Simulation summary

r2SCAN predicts that Ca₂PdGa₇ [#115] has a field gradient Vzz (Ca) of -0.91 ×10²¹ V/m², a field gradient's asymmetry (Ca) of 0.63, a quadrupole coupling size (Ca) of 0.897 MHz, a highest NQR line (Ca) of 0.184 MHz, a field gradient Vzz (Pd) of -2.37 ×10²¹ V/m² and a field gradient's asymmetry (Pd) of 0.00.
r²SCAN+rVV10 gives Tl₂SeS₂ [#36] an electrons per atom (filled shells, Tl 6s) of 1.9, a band centre from the valence band top (filled shells, Tl 6s) of -4.65 eV, an electrons per atom (filled shells, Tl 6p) of 0.9, an electrons per atom (filled shells, Se 4p) of 3.9, an electrons per atom (filled shells, S 3p) of 4.5 and a band centre from the valence band top (filled shells, S 3p) of -2.76 eV.
r²SCAN+rVV10 gives Cd₄TeSe₂S [#121] a shear modulus of 14.6 GPa, a Young's modulus of 40.2 GPa, a Poisson ratio of 0.37, a density of 5.51 g/cm³, a hydrostatic bulk modulus of 52.9 GPa and a universal anisotropy index of 1.3.
r2SCAN predicts that Ni₂CuZn₄ [#139] has a quadrupole coupling size (Cu) of 21.6 MHz, a highest NQR line (Cu) of 10.8 MHz, a field gradient Vzz (Zn) of 6.80 ×10²¹ V/m², a field gradient's asymmetry (Zn) of 0.42, a quadrupole coupling size (Zn) of 20.1 MHz and a highest NQR line (Zn) of 5.83 MHz.